DFT results

## Cl6GeHg, nanosheet
PBE+D3 results
computed band gap: 2.35 eV

## Hg6SeTe6Zn in R3m, rhombohedral
WC results
computed band gap: 0.00 eV

## CoMnO6Sr2 in P4/mmm, tetragonal
LDA results
computed band gap: 0.00 eV

## AgGaTe2 in I-42d
PBE0@PBE results
computed band gap: 1.76 eV
lab value: band gap = 1.32 eV (chalcopyrite, 300 K)

## SrHfO3 in R3m
LDA (VWN) results
computed band gap: 3.69 eV
lab value: SrHfO3 (cubic perovskite, Pm-3m): band gap = 6.1 eV

## AlGaInP3 in P3m1, trigonal, biaxially strained by -1% in the (0001) plane
HSE06@PBE results
computed band gap: 1.92 eV

## L12 Fe3Pt
r²SCAN+rVV10 results
computed band gap: 0.00 eV

## ZrGeSi4N8 in Pm, +3% uniaxial strain along [001]
HSE06@PBE results
computed band gap: 3.73 eV